When Sc on Ga's site next to interstitial N in wurtzite GaN (P63mc) (charge -1, atom: N with 1 N at 1.45 Å, 2 Ga at 1.80 to 2.17 Å and 1 Sc at 1.99 Å, part of the defect) is calculated with HSE06 ΔSCF on r2SCAN geometries (remark: such values missed their lab check), the N 1s core-level binding energy shift from the defect-free crystal is -1.09 eV.
We ran r2SCAN molecular dynamics on one impact of a neutral 5 eV O atom on bare Cu(111) slab (normal incidence, impact parameters 0.71 and 1.90 Å to two top-layer Cu atoms, slab at 0 K, depth measured from the topmost host atom, positive inward) (remark: the total energy wasn't well conserved; one trajectory, not a mean) and found that its instantaneous projectile kinetic energy (t = 1.2 fs) is 4.83 eV, its instantaneous projectile kinetic energy (t = 9 fs) is 6.28 eV, its instantaneous projectile kinetic energy (t = 15.8 fs) is 7.88 eV, its instantaneous projectile kinetic energy (t = 22.2 fs) is 2.77 eV, its instantaneous projectile kinetic energy (t = 24.7 fs) is 4.21 eV and its instantaneous projectile kinetic energy (t = 32.5 fs) is 5.53 eV.
We ran PBEsol on HSE06 geometries on W on Hf's site next to a vacancy of O in monoclinic HfO2 (P21/c) (charge +2, spin 1, on the O site with 3 Hf at a mean 2.08 Å, about C1 symmetry, nucleus: W with 6 O at 1.93 to 2.23 Å, part of the defect and with the most spin) and found that its atomic spin population (Voronoi partitioning) is 1.217 electrons.
We ran RPBE//rev-vdW-DF2 on Ir(hexafluoroacetylacetonate)* + O* → Ir(CF3C(O)CC(CF3)O)* + OH* on Ir(100) (hfac: hexafluoroacetylacetonate) (remark: this method puts whole depositions too far uphill) and found that its energy of reaction with all species adsorbed separately is -0.50 eV.
We ran r²SCAN on a Zn atom (bonded to 4 O; 3.47 Å from the defect) at an O vacancy holding one H (charge -1; as H on metal; the missing O was bonded to 1 Ga and 3 Zn; nearest metals Ga at 1.6 Å, Zn at 1.8 Å, Zn at 2.1 Å, Zn at 2.7 Å and Ga at 3.2 Å) in amorphous Ga-Zn mixed oxide with a molar Ga-to-Zn ratio of 1:5 (remark: such values missed their lab check; a learned potential made the glass; metals trap two of the electrons, and in HSE06 such forms are almost never as stable as charge +1) and found that its ⁶⁷Zn C_Q is -15.9 MHz and its asymmetry parameter η of the electric field gradient tensor is 0.59.
We ran r2SCAN+rVV10 on the etch step *AlCl + HCl(g) → *AlCl-Cl + H (on 1 N), where Cl is shared with Al (HCl splitting its H-Cl bond; once the site has reacted with 1 HCl) on bare AlN(10-10) (0.93 nm² cell) and found that its energy of the highest occupied state of the initial slab, referenced to vacuum is -6.24 eV and its LUMO level of the slab before the etch step (E_vac = 0) is -3.24 eV.
We ran harmonic transition-state theory on RPBE//rev-vdW-DF2 on the reaction Al(CH3O)(CH3)2* → Al(CH3)2* + CH3O* on Al-terminated D023-ZrAl3(110) and found that its decadic logarithm of the forward rate coefficient in s⁻¹ at 200 °C is 6.4, its decadic logarithm of the forward rate coefficient in s⁻¹ at 300 °C is 7.5, its decadic logarithm of the forward rate coefficient in s⁻¹ at 400 °C is 8.2, its base-10 logarithm of the per-site reverse rate constant in s⁻¹ at 300 °C and unit coverages is 7.8 and its log10 of the reactive sticking coefficient at 300 °C is -3.4.
When the band of the bend of OH bonded to Ga and W (the highest in wavenumber of 3 such; 2 modes per cell) at the reacting site after the step O-WF5* + H2O → O-WF4(OH)* + HF (earlier: WF6 binds at O-H and loses F as HF) on amorphous InGaZnO4 with 6.9 OH per nm² (1.2 nm² cell) is calculated with GGA-PBEsol (remark: not checked against measurements; one small patch, and a learned potential made the glass; the product may have lower forms), the surface-normal component of the infrared intensity per cell is 31 km/mol.
When the etch step (*O)2SiF2 + HF(g) + H2O(g) → (*O)SiF3 + *OH + H2O(g) (HF breaking the Si-O back bond, with H2O as the proton's relay) on amorphous SiO2 with 4.1 OH per nm² (at a site where one Si atom starts bonded to F at 1.58, F at 1.58, O at 1.59, O at 1.61 Å, 1.45 nm² cell) is calculated with RPBE//r2SCAN+rVV10 (remark: r2SCAN+rVV10 missed its lab check on barriers; one patch of a glass that a learned potential made; one site of one small amorphous model; the reference surface relaxed to a lower form; the surface is metastable, as it has a lower form), the reverse reaction barrier with the products still adsorbed is 0.82 eV.
When an O atom (bonded to 1 In and 3 Zn at 1.90 to 2.14 Å) in amorphous In-Zn oxide (In:Zn = 1:1) (defect-free, quenched sample 6) is calculated with r2SCAN with semicore states (remark: such values missed their lab check; a learned potential made the glass), the ¹⁷O quadrupole coupling C_Q (eQV_zz/h) is -1.68 MHz.
When a pair made of F substituting for C and vanadium substituting for Si in 4H-silicon carbide (4H polytype, charge +3, spin 1/2, on the quasi-cubic site of C and the quasi-cubic site of Si, about C1 symmetry, nucleus: C with 3 Si at 1.86 to 1.87 Å and 1 V at 1.96 Å, 1.96 Å from the atom with the most spin) is calculated with PBEsol on HSE06 geometries, the ¹³C Fermi contact term a is -11.0 MHz, the dipolar ¹³C hyperfine coupling constant T (A∥ = a_iso + 2T) is 3.90 MHz and the atomic spin population (Voronoi partitioning) is 0.036 electrons.
We ran r²SCAN on P on the Si site at the coincidence interface between B20 CoSi(001) and O-terminated α-quartz SiO2(0001) (solute on an Si site, 1.3 Å from the interface, 1.54 nm²/solute, 8:7 matched surface cells, rotated 0°, SiO2 strained by 2.9%/1.8%) (remark: not checked against measurements; an idealized interface, with no sites tried inside the SiO2; the partner has distorted; r2SCAN probably overstates its magnetism; the host has moments that may be an artifact; the interface was relaxed in a higher electronic state) and found that its segregation energy relative to a substitutional site in bulk CoSi (negative = favorable segregation) is -0.66 eV.
We ran HSE on F_O–V_Ga in monoclinic gallium(III) oxide (Ga site: 4-fold O coordination, mean distance 1.84 Å, O site: 3-fold Ga coordination, mean distance 1.91 Å, net moment 1 μB (q = -1) and 0 μB (q = -2), metastable geometry for q = -1) (remark: the host also self-traps holes; such energies were too low in their lab check) and found that its vertical photoluminescence energy for hole capture at charge -2 is 0.45 eV and its vertical absorption energy for exciting a valence band electron to the defect at charge -1 is 2.89 eV.
When the bond-cleaving attack of HF, accompanied by H3PO4, on the Si–N bond of the Si3N4 cluster model Si(NH2)(OH)2-N(SiH3)2 in water (associative route in 1 M pre-associated etchant with 3 extra explicit solvent waters) is calculated with ωB97M-V/C-PCM//B3LYP-D4 (remark: this method missed its lab check), the relative free energy of the product complex (PC) at 25 °C, with the sum of the isolated reactants set to zero is -55.1 kJ/mol.
When grain boundary diffusion of F in bcc Mo along the Σ5(210)[001] symmetric tilt boundary is calculated with GGA-PBEsol (remark: the same calculation in r2SCAN missed its lab check), the interstitial F migration energy along [001] is 0.47 eV and the interstitial F migration energy along [1-20] is 1.73 eV.
When Pb on Hf's site in HfZrO4 (P21) (an ordered alloy) is calculated with r²SCAN, the lead Bader net charge at a total defect charge of 0 is 2.22 e and the lead Bader net charge at a total defect charge of -2 is 1.44 e.
When an N atom (in C12H33N4Zr; bonded to H, 2 C and Zr; donating an H bond to O) of reacted Zr(NEtMe)4 (turned into C12H33N4Zr (with H from the slab, on O)) on β-Si3N4(0001) surface with 6.0 OH and 6.0 NH groups per nm² (adsorbed at an areal density of 0.67/nm²) is calculated with HSE06 ΔSCF on r2SCAN+rVV10 geometries (remark: its lab check passed, but had no case like this; the surface is metastable, as it has a lower form; other products may be lower), the EB(N 1s) (adsorbate-free surface E_vac = 0, calibrated to one experimental line) is 405.56 eV and the N 1s binding energy shift relative to the substrate peak is 2.65 eV.
When an ordered monolayer of the thiol C6H5F9S (R-SH → RS* + ½ H2, R = 1H,1H,2H,2H-perfluorohexyl) on bare Rh(111) is calculated with r2SCAN+rVV10 on rev-vdW-DF2 geometries (remark: not checked against measurements; a small difference, which magnifies errors), the differential reaction energy per molecule from 2.30 to 2.68 molecules/nm² (negative = favorable) is -3.4 eV and the differential reaction energy per molecule from 2.68 to 3.22 molecules/nm² (negative = favorable) is -2.7 eV.
When a single W adatom on W(110) with Au in a quarter of its top layer is calculated with GGA-PBEsol (remark: the same calculation in r2SCAN+rVV10 missed its lab check on metal adatoms; the added element's arrangement is assumed), the adatom binding energy relative to the free atom (negative = bound) is -7.636 eV.
When the band of the bend of SiH bonded to three Si (2 modes per cell) at the reacting site after the step N-H* + Hf(NEtMe)4 → N-Hf(NEtMe)3* + HNEtMe on Si(100)-(2×1) with 0.5 ML NH2 and 0.5 ML H (one of each on every dimer, NH2 all on one side of the row) (cell area 1.2 nm²) is calculated with GGA-PBEsol (remark: not checked against measurements; the product may have lower forms), the surface-normal component of the infrared intensity per cell is 0.3 km/mol.
We ran rev-vdW-DF2 on solid Dy(thd)3(bipy) (molecular crystal, space group P-1, 2 formula units per primitive cell) (remark: this method missed its lab check on differences between like compounds; melting and decomposition are ignored; this method overstates metal-organics' vapor pressures, on average over tenfold; this functional's sublimation energies depend on the pseudopotentials) and found that its log10 vapour pressure (Pa) at 25 °C is -12.5, its log10 vapour pressure (Pa) at 175 °C is -0.7, its log10 vapour pressure (Pa) at 225 °C is 1.6, its log10 vapour pressure (Pa) at 275 °C is 3.5 and its sublimation temperature T_sub at a vapour pressure of 1 mmHg is 510 K.
We ran PBEsol on r2SCAN geometries on dissolved Cr in diniobium nitride (Nb2N) (P-31m) (element-rich limits at μi = μi(pure element) or where a vacancy formation energy reaches zero, other compounds neglected) (remark: not checked against measurements) and found that its equilibrium Ea for interstitial diffusion from the ground-state site, Nb-rich is 4.53 eV and its equilibrium Ea for interstitial diffusion from the ground-state site, N-rich is 6.14 eV.
When Cu at the Σ5 (001) twist grain boundary in fcc Al (substituting on the most open Al site, one solute atom per 0.80 nm²) is calculated with r²SCAN (remark: this method missed its lab check), the segregation energy ΔE_seg from a bulk Al substitutional site (negative if bound) is 0.36 eV.
When an As dangling bond (backed by two Ga and one As) with added OH near the interface of Al2O3 on As-terminated GaAs(001) (1.2 Å into the GaAs from interface 2, the lower As-terminated (001) face of GaAs against Al2O3) is calculated with TASK (remark: one site in one model; a metastable level in HSE06; a lower structure may be missing; the passivant also bonds to other atoms; a nearby site is lower; a lower state of another sort isn't counted; the same calculation in HSE06 missed its lab check), the thermodynamic charge-state transition energy (0/-1) from the valence band top of GaAs is 1.25 eV.